Computed values

| Formula | Space group | System | experiment | Theory | Remark | Result |
|---|---|---|---|---|---|---|
| thortveitite-type indium digermanate | C2/m | (001) in-plane biaxial strain of +1% | unstrained In2Ge2O7 (C2/m): band gap 4.43 eV | vdW-DF | - | theoretical smallest direct gap 1.192 eV |
| MoSi2-type Ti2Pd | I4/mmm | - | - | HSE | - | formation energy -0.5 eV/atom |
| ordered Ga0.75Al0.25As0.5Sb0.5 | Pmm2 | - | - | GGA-PBEsol | - | bulk modulus 59 GPa |
| ordered W0.75Mo0.25 | Immm | - | - | DFT-LDA | - | density of states within about 0.2 eV of the Fermi level 0.495 states/eV per atom; mean Fermi velocity 7.422 10⁵ m/s |
| Cd2GaLiTe4 | I-42m | - | - | r²SCAN | without LO-TO splitting | highest zone-center phonon frequency 295 cm-1 |
| NbTa2W4 | R-3m | - | - | r²SCAN | - | theoretical band gap 0.0 eV |
| In2Al2AsSb3 | Pmm2 | on the lattice of In2Ga2AsSb3 | - | rev-vdW-DF2 | - | theoretical band gap 0.2 eV |
| ordered Al0.25In0.75P0.75Sb0.25 | Pm | +1.2% uniaxial deformation along [100] | - | r²SCAN | without LO-TO splitting | highest zone-center phonon frequency 415 cm-1 |
| BiNaSrZn | F-43m | - | - | HSE | - | volume 30 Å³/atom |
| AlH6Y | R-3m | - | - | r²SCAN | - | formation energy -0.2 eV/atom |
| ordered PbS0.5Se0.5 | I41/amd | under an applied pressure of 2 GPa | - | DFT-LDA | - | lowest optical phonon at the zone centre (negative if imaginary) 38.91 cm⁻¹ |
| SiTiZn2 | P4/mmm | (001) in-plane biaxial strain of +1% | - | SOGGA | - | lowest optical phonon at the zone centre (negative if imaginary) 158.9 cm⁻¹ |